crystal & space group & system & functional & remark & result \\
\hline
MnBi5GdGe5Te15 & Cm & - & r²SCAN+rVV10 & the magnetic order is undecided & magnetic moment 0.44 μB per atom \\
SrLaTiN3 & C2/c & - & HSE06 & - & theoretical least direct gap 2.93 eV; theoretical band gap with spin-orbit coupling 2.89 eV \\
Pt2YB & P6222 & - & r2SCAN & - & magnetic moment 0.00 μB per atom \\
RbSc3O5 & Cmcm & - & r2SCAN & - & formation energy -3.42 eV per atom \\
BaYCuS3 & Cmcm & interstitial H & the study of a defect (r²SCAN, against HSE06's band edges) & - & defect's formation energy in mid-gap, under the growth that favours it 1.57 eV; formation energy of interstitial H⁺ at the valence-band top 0.51 eV \\
sulvanite-type VCu3Te4 & - & - & DD-r²SCANH with spin-orbit coupling & - & excess of the least direct gap over the band gap by DD-r2SCANH 0.34 eV \\
LiHf4Cu2Si4P2Se2Cl & I4/mmm & - & r²SCAN+rVV10 & - & density 7.51 g/cm³; cohesive energy 5.39 eV/atom; states at Fermi level 0.161 per eV per atom \\
TiGeO4(010) & P2/c & - & r2SCAN & - & surface energy 1.11 J/m² \\
HgVTaC & P-3m1 & - & r2SCAN & - & density 12.68 g/cm³; energy above competing phases 73 meV/atom; cohesive energy 5.58 eV/atom; states at Fermi level 0.43 per eV per atom \\
Ta3IrLa2O12 & P-1 & - & r²SCANh & - & volume 13.5 Å³ per atom \\
CuPt(102) & P4/mmm & - & r2SCAN & - & surface energy 1.91 J/m² \\
Ni6Ge2Si & P-62m & - & r2SCAN & - & formation energy -0.36 eV per atom \\